crystal & system & functional & remark & log10 of the net rate per site in s⁻¹, ignoring competing reactions (150 °C) & log10 of the net rate per site in s⁻¹, ignoring competing reactions (250 °C) & log10 of the net rate per site in s⁻¹, ignoring competing reactions (350 °C) \\
\hline
methylated amorphous SiO2 (a model of SiOCH), with 2.8 Si-CH3 and 1.4 OH per nm² & reaction C-H* + RuO4 → C-(RuO4·H)* at a full inhibitor layer of (dimethylamino)trimethylsilane (bound by SiMe3(NMe2) + H* → SiC3H9* + C2H7N; 0.7 per nm²), 1.45 nm² cell, gas at 10 Pa & transition-state theory on rev-vdW-DF2//r2SCAN+rVV10 & not checked against measurements; one patch of a glass that a learned potential made; the product can fall back, so it assumes a further step that takes 1 s; the slab may have a lower form; with estimated vibrations & -9.2 & -8.4 & -9.1 \\